Computed values

Q: What does ωB97M-V//ωB97X-D3(BJ) give for the product-side complex on the gas-phase ligand-exchange pathway from ZrF4 + SiH2Cl2 to ZrClF3 + SiH2ClF (singlet) (remark: not checked against measurements)?
A: The enthalpy at 298 K with respect to the infinitely separated reactants is -55.6 kJ/mol.

Task: estimate the rev-vdW-DF2 result for Rh(C2H4)2Cp adsorbed on Si-terminated MnP-type RhSi(011) (axes b < a < c) (remark: this method missed its lab check).
Answer: formation energy (against Rh(C2H4)2Cp(g)) -0.96 eV and E_f [reference phases: Rh(s), CH4(g), H2(g)] 9.43 eV

Q: What does transition-state theory on r2SCAN+rVV10 give for the reaction C4H12NSi* + H2O → C4H13NOSi + H* at a full inhibitor layer of bis(dimethylamino)dimethylsilane (bound by SiMe2(NMe2)2 + H* → SiC4H12N* + C2H7N; 1.4 per nm²) on Cu2O(100) with 5.6 bridging OH per 100 Å² (model for the native oxide on copper) (1.43 nm² cell, gas at 10 Pa) (remark: this method missed its lab check on layers' densities and losses; with estimated vibrations)?
A: The log10 of the prefactor of the reaction from the adsorbed state in s⁻¹ at 250 °C is 11.7 and the log10 k_fwd (k_fwd in s⁻¹, adsorbed reactant) at 250 °C is -4.4.

Q: What does rev-vdW-DF2//r2SCAN+rVV10 give for the reaction Mg(C5H5)2(g) + NH2* → NH(MgC5H5)* + C5H6(g) (exchange with a surface group; the two bonds swap partners) at a surface Ga atom on In0.25Ga0.75N(0001) with co-adsorbed H on surrounding sites (H on three top atoms in four, a neighbouring Ga bears H, 1.11 nm² cell) (remark: not checked against measurements; a barrierless path may exist; a higher saddle may lie on the way; one random arrangement of the alloy; the saddle covers only a later part of the step)?
A: The activation energy from an intermediate is 1.25 eV, the ΔE_TS with reactants at infinite separation as reference is -0.37 eV, the activation energy of the reverse reaction starting from an intermediate is 1.09 eV and the overall energy barrier including desorption (largest rise from any state to a later one) is 1.61 eV.

Task: estimate the r2SCAN result for an O atom (bonded to 2 In and 2 Zn; 2.96 Å from the defect) at interstitial H (charge -1; as a hydroxyl; nearest metals Zn at 2.3 Å, Zn at 2.4 Å, Zn at 2.5 Å, In at 2.8 Å and Zn at 3.0 Å) in a-InZnO (In:Zn = 1:2) (remark: not checked against measurements; a learned potential made the glass; metals trap two of the electrons, and in HSE06 such forms are almost never as stable as charge +1; without the cell's charged background, about 0.2 eV higher per unit of positive charge; with the core hole its sign may differ).
Answer: initial-state O 1s core-level binding energy shift relative to the O average in the defect-free film 0.21 eV and initial-state O 1s core-level shift (CLS) from the same atom's binding energy in the pristine structure -0.13 eV

Task: estimate the PBEsol result for Ag impurity at the bcc-Mo Σ19(116)[1-10] STGB (one solute atom per 0.61 nm²) (remark: the same calculation in r2SCAN missed its lab check).
Answer: min E_seg vs. substitutional solute in bulk Mo (E_seg < 0: segregation favored) -1.23 eV

Q: What does LDA give for rutile TiO2 with 4 Te for Ti in 8 formula units (one quasi-random cell, stress-free, space group P1, the ideal rutile cell's axes a ≤ b) (remark: not checked against measurements; functionals give different forms of the rutile cell; undoped rutile TiO2 comes out much too soft; includes local shifts around the defects)?
A: The polar displacement parallel to a averaged over titanium sites is 0.128 Å, the site-averaged Ti polar displacement δ_b is 0.123 Å and the mean Ti polar displacement ⟨u_c⟩ is 0.128 Å.

Task: estimate the ωB97M-V//ωB97X-D3(BJ) result for the gas-phase dissociative ionization e⁻ + Al(MeCp)Me2 → AlMe2 + MeCp⁺ + 2 e⁻ (remark: not checked against measurements; a ground state's spin is unsure).
Answer: thermochemical onset at 0 K 11.47 eV

Q: What does HSE06 give for a Ge vacancy close to the interface of a Si0.5Ge0.5 epilayer pseudomorphically strained to Si(001) (3.5 Å into the Si0.5Ge0.5 from interface 1, at a site bonded to 2 Ge + 2 Si) (remark: one site in one model)?
A: The net spin magnetic moment in charge state -2 is 0.00 Bohr magnetons and the shortest Si-Si distance across the vacancy in charge state -2 is 2.63 Å.

Q: What does HSE06 give for C on O's site in free-standing monolayer SnO (remark: such sites, shapes and spins missed their lab check)?
A: The spin magnetic moment per supercell, charge state 0 is 0.0 Bohr magnetons, the nearest-neighbor distance of the C atom (to Sn) in the 0 charge state is 2.20 Å, the net Bader charge of C in the 0 charge state is -1.40 e, the spin magnetic moment per supercell, charge state -1 is 1 Bohr magnetons, the nearest-neighbor distance of the C atom (to Sn) in the -1 charge state is 2.20 Å and the net Bader charge of C in the -1 charge state is -1.52 e.

Task: estimate the PBE0-D3(BJ)//ωB97X-D3(BJ) result for gaseous MoH(CO) (name: carbonylhydridomolybdenum) (remark: not checked against measurements; a ground state's spin is unsure).
Answer: adiabatic EA 1.08 eV and VDE of the anion 1.40 eV

Q: What does ωB97M-V/C-PCM//B3LYP-D4 give for the aqueous reaction HF + Ge(OH)4 → H2O + GeF(OH)3 (undissociated molecules at 1 mol/L in pure water, no explicit solvent) (remark: checked against only a few measurements)?
A: The free-energy change ΔG from reactants to products at 25 °C is -19.1 kJ/mol.

Task: estimate the transition-state theory with Eckart tunneling on ωB97M-V//ωB97X-D3(BJ) result for the gas-phase reaction WF6 + SiH(NH2)3 → WHF5 + SiF(NH2)3 (second reactant: a molecular model of a hydride on nitride; surface modeled: silicon nitride) (remark: not checked against measurements; part of the path wasn't followed, so the barrier may be higher).
Answer: log10 of the per-collision reaction probability at 100 °C in the high-pressure limit -12.6, log10 of the per-collision reaction probability at 200 °C in the high-pressure limit -11.1, log10 of the per-collision reaction probability at 300 °C in the high-pressure limit -10.2 and log10 of the per-collision reaction probability at 400 °C in the high-pressure limit -9.5

Q: What does harmonic transition-state theory on RPBE//rev-vdW-DF2 give for CH2NH(ads) → CH2(ads) + NH(ads) on NiSi(010) (Ni–Si termination, axis order b < a < c)?
A: The log₁₀ of the forward rate constant k_f (s⁻¹) at 200 °C is -3.7, the log₁₀ of the forward rate constant k_f (s⁻¹) at 300 °C is -0.6, the log₁₀ of the forward rate constant k_f (s⁻¹) at 400 °C is 1.6, the lg(k_rev/s⁻¹) at 300 °C, site-normalised, unit coverages is -6.2 and the base-10 logarithm of the reactive sticking coefficient at 300 °C is -4.3.

Task: estimate the r2SCAN+rVV10 result for acetic acid adsorbed on hydroxylated rutile SnO2(110), with 4.7 terminal OH and 4.7 bridging OH per nm² (coverage 0.78 per nm², intact).
Answer: shortest hydrogen bond (O-H···O), adsorbate H to acceptor 1.42 Å, largest change in O-H bond length on adsorption 0.086 Å, largest change in C-O bond length on adsorption -0.046 Å and largest change in C-H bond length on adsorption 0.003 Å

Q: What does r2SCAN+rVV10 give for the reaction HfCl4 → HfCl3* + Cl* at a full inhibitor layer of bis(dimethylamino)dimethylsilane (bound by SiMe2(NMe2)2 → SiC4H12N* + C2H6N*; 1.1 per nm²) on pristine (100) surface of TiN (1.78 nm² cell)?
A: The d_TS(Hf–Cl), reacting atoms is 3.46 Å, the d_TS(Hf–Ti), reacting atoms is 3.20 Å and the d_TS(Cl–Ti), reacting atoms is 2.63 Å.

Task: estimate the r2SCAN result for an N vacancy in the near-interface region of a SiO2/Si3N4 heterostructure (1.1 Å into the amorphous SiO2 from interface 1) (remark: one site in one model; shallow levels aren't counted; the defect moves or rebonds away from this site; probably a metastable form).
Answer: stable charge state at the a-Si3N4 VBM 1 e and charge state of lowest formation energy at the conduction band minimum of amorphous Si3N4 -1 e

Task: estimate the r2SCAN result for scandium-doped HfO2 in the polar Pca2_1 phase, Sc on 18.8% of cation sites with compensating V_O on 4.69% of O sites (stress-free, one quasi-random Hf26Sc6O61 cell, single domain, axis 1 the long one and 3 along the polarization as counted from fluorite) (remark: not checked against measurements; the polar phase is strongly distorted; a more distorted form of the stress-free polar phase is lower; functionals disagree widely).
Answer: d33 1.5 pm/V and d33,f piezo coefficient of a clamped thin film (c-axis direction) 0.70 pm/V

Task: estimate the PBE0-D3(BJ)//ωB97X-D3(BJ) result for the gas-phase dissociative ionization e⁻ + BMe(NMe2) → B(NMe2) + CH3⁺ + 2 e⁻ (remark: not checked against measurements).
Answer: thermochemical onset at 0 K 13.14 eV

Q: What does rev-vdW-DF2 give for SiBr2I2 adspecies on the Si termination of NbSi2(10-12) (remark: this method missed its lab check)?
A: The energy of adsorption (negative = exothermic) is -0.78 eV and the energy of formation from HBr(g), SiH4(g), HI(g) and H2(g) is -3.60 eV.

Task: estimate the r2SCAN result for a Pt interstitial in wurtzite GaN (P6_3mc) (in its lowest form at each charge) (remark: not checked against measurements).
Answer: algebraically smallest eigenvalue of P_ij, the elastic dipole tensor, in the 0 charge state (positive if the crystal expands) 24.7 eV, intermediate eigenvalue of the elastic dipole tensor in charge state 0 (positive for lattice expansion) 25.0 eV and largest eigenvalue of the defect force-dipole tensor at charge 0 (positive when the defect expands the lattice) 35.3 eV

Task: estimate the RPBE result for monoclinic Ga2O3 (C2/m) (β-gallia-type structure, axes b < c < a, β = 104°, in hydrostatic tension).
Answer: negative pressure −P at an average linear strain of 3.5% 11.5 GPa

Q: What does ωB97X-D3(BJ) give for gaseous Ru(dmae)2⁺ (doublet, cation of: bis(2-dimethylaminoethoxo)ruthenium) (remark: a ground state's spin is unsure)?
A: The distance from the ruthenium centre to a ligand oxygen atom is 1.835 Å, the distance from the ruthenium centre to a ligand nitrogen atom is 2.125 Å, the nitrogen–ruthenium–nitrogen angle is 176 degrees, the smallest angle between Ru–N and Ru–O bonds at the same Ru atom is 84 degrees, the widest angle at ruthenium between Ru–N and Ru–O bonds is 95 degrees and the oxygen–ruthenium–oxygen angle is 146 degrees.

Task: estimate the r2SCAN+rVV10//rev-vdW-DF2 result for the formation of Al(CH3CH(CH2)CH3)3I* and TiI3* from Al(CH3CH(CH2)CH3)3* and TiI4* on the Al termination of γ-TiAl(110) (remark: this method puts whole depositions too far uphill; the energy of spin polarization is rev-vdW-DF2's; an adsorbed state has a lower form, perhaps behind a barrier; the slab's lower magnetic state isn't used).
Answer: reaction energy at infinite separation of the adsorbed species -1.50 eV

Q: What does ωB97M-V//ωB97X-D3(BJ) give for the gas-phase dissociative ionization e⁻ + Cr(acac)3 → Cr(acac)2 + acac⁺ (rearranged) + 2 e⁻ (acac: acetylacetonato) (remark: not checked against measurements)?
A: The thermochemical onset at 0 K is 11.54 eV.

Q: What does transition-state theory on rev-vdW-DF2//r2SCAN+rVV10 give for the reaction Ru(PhEt)(Et-chd) → Ru(PhEt)* + Et-chd* (Ru(PhEt)(Et-chd) = (1-ethyl-1,4-cyclohexadiene)(ethylbenzene)ruthenium) at a full inhibitor layer of (dimethylamino)trimethylsilane (bound by SiMe3(NMe2) → SiC5H14N* + ½ H2; 1.9 per nm²) on clean Ru(0001) (1.57 nm² cell, gas at 10 Pa) (remark: not checked against measurements; from a constrained structure, not a true saddle; the inhibitors move aside, over an unknown barrier; with estimated vibrations)?
A: The Arrhenius activation energy at 250 °C, relative to the adsorbed state is 2.43 eV, the log10 k_fwd (k_fwd in s⁻¹, adsorbed reactant) at 250 °C is -8.4 and the log10 γ (γ = reaction probability per collision) at 250 °C is -26.7.

Task: estimate the RPBE-D3//r2SCAN+rVV10 result for acetylacetone (enol) adsorbed on bare bixbyite In2O3(111) (coverage 0.56 per nm², intact) (remark: at best metastable, as a reacted form is lower in r2SCAN+rVV10).
Answer: adsorption energy, defined as E(adsorbate/surface) − E(surface) − E(free adsorbate) -0.91 eV

Task: estimate the r2SCAN (VASP) result for Bi on As's site at the intrinsic stacking fault on (111) in InAs (F-43m) (charge 0).
Answer: Bader charge of Bi at the site nearest the fault plane -0.4 e, closest bismuth–indium contact at the position nearest the plane of the fault 2.839 Å, distance of the Bi atom from its nominal position when occupying the site nearest the fault plane 0.01 Å, net atomic charge of Bi from Bader analysis, far from the fault -0.4 e, shortest Bi–In bond length far from the fault 2.836 Å and off-site shift Δr(Bi) at a site remote from the fault 0.01 Å

Task: estimate the rev-vdW-DF2 result for bare β-Mo2N(001).
Answer: d-band center of surface-layer Mo relative to the Fermi level -0.27 eV

Q: What does r2SCAN + T-matrix and Boltzmann transport give for a vacant P lattice site in zincblende InP (charge +1, no free-carrier scattering) (remark: this method missed its lab check on dopants that give free carriers; the defect's scattering is probably a little low; a lower structure may have been missed; this charge state may not be the stable one)?
A: The k_L (300 K, defect conc. 1e17 cm⁻³) is 62.9 W/mK, the 300 K lattice thermal conductivity at a defect density of 1E18 cm-3 is 54.5 W/mK, the 300 K lattice thermal conductivity at a defect density of 1E19 cm-3 is 33.1 W/mK and the lattice heat conductivity for 1 × 10²⁰ defects per cubic centimetre at room temperature is 14.0 W/mK.

Q: What does r2SCAN give for an O atom (bonded to 3 Ga; 2.23 Å from the defect) at an O vacancy holding one H (charge -1; as H on metal; the missing O was bonded to 2 In and 2 Ga; nearest metals Ga at 2.0 Å, In at 2.1 Å, In at 2.2 Å, Ga at 2.2 Å and In at 3.5 Å) in a-InGaZnO (In:Ga:Zn = 3:2:1) (remark: such values missed their lab check; a learned potential made the glass; metals trap two of the electrons, and in HSE06 such forms are almost never as stable as charge +1)?
A: The ¹⁷O C_Q is 5.45 MHz and the asymmetry parameter of the nuclear quadrupole interaction is 0.49.

Task: estimate the RPBE ΔSCF on r2SCAN+rVV10 geometries result for a Cl atom (in a molecule with no bond to the surface; bonded to 2 F) of intact adsorbed ClF3 on Ir(111)-(2×2) with 0.25 ML of O in fcc sites (coverage 0.98 per nm²) (remark: not checked against measurements; partly dissociated, with a bond stretched by over 18%; at best metastable, as a reacted form is lower; a charge-transfer final state, so the main line may lie higher).
Answer: E_B(Cl 2p3/2) + Φ(adsorbate-free surface) − E_B(Cl 2p3/2 of Cl bonded to 3 F in gas-phase ClF3) -6.00 eV